First-principles data

Compound  Space group  System  Theory  Remark  Result
InP  -  Y_In, charge 0, atom: P with 3 In at 2.55 Å and 1 Y at 2.68 Å, 2.7 Å from the defect  r²SCAN ΔSCF  such values missed their lab check, which had only other elements; one k-point can split like atoms by about 0.3 eV  P 2p binding energy shift with respect to the pristine bulk -0.33 eV; initial-state term of ΔEB(P 2p) (defective minus perfect crystal) -0.45 eV; ΔEB(P 2p) due to final-state effects (vs. the pristine host) 0.12 eV
HfSiO4  I41/amd  P on Si's site next to a vacancy of O, charge -3, atom: P with 1 O at 1.71 Å and 2 Hf at 2.42 to 2.56 Å, part of the defect  r²SCAN ΔSCF  such values missed their lab check, which had only other elements  P 2p core-level binding energy shift relative to substitutional P on the Si site in charge state +1 -7.80 eV; initial-state contribution to the P 2p core-level shift relative to substitutional P on the Si site in charge state +1 -6.43 eV; final-state component of the P 2p CLS (vs. P_Si with q = +1) -1.37 eV
GaP  -  nearest-neighbor S_P–Hᵢ pair, charge 0, atom: P with 4 Ga at 2.33 to 2.37 Å, 2.8 Å from the defect  PBEsol ΔSCF on r²SCAN geometries  such values missed their lab check, which had only other elements; one k-point can split like atoms by about 0.3 eV  P 2p binding energy shift with respect to the pristine bulk -0.13 eV
CdTe  -  nearest-neighbor P_Te–Hᵢ pair, charge 0, atom: P with 1 H at 1.43 Å and 3 Cd at 2.54 Å, part of the defect  PBEsol ΔSCF on r²SCAN geometries  such values missed their lab check, which had only other elements  P 2p core-level binding energy shift relative to substitutional P on the Te site in charge state -1 0.90 eV